Computed values

## Hf3Co2Si3 (space group Cmcm), +1% biaxial strain in the (001) plane
DFT (PBE) results
a: 3.871 Å
b-axis lattice constant: 10.07 Å
c-axis length: 12.73 Å
density ρ: 9.878 g/cc
mean nearest-neighbour (NN) spacing: 2.464 Å
minimum first-shell coordination distance d_min of Si: 2.285 Å

## Ga2 In1 P3 (space group P3m1, #156)
DFT (PBEsol) results
theoretical E_g: 0.92 eV